Computed values

few-layer WS$_2$ (4 layers, stacking order AbA CaC AbA BaB), site letters run upward through the stack, cations lowercase and anions uppercase
functional: HSE06-D3(BJ) on r²SCAN+rVV10 geometries
remark: not checked against measurements
potential step ΔV (upper minus lower vacuum): -1.0 mV
out-of-plane 2D polarization (positive upward): -0.009 pC/m

polar AbA BcB configuration of parallel bilayer MoSe$_2$, strain: -1% biaxial, stacking order: bottom → top, anions: uppercase
functional: HSE06-D3(BJ) on r²SCAN+rVV10 geometries
remark: not checked against measurements
potential step ΔV (upper minus lower vacuum): -43.8 mV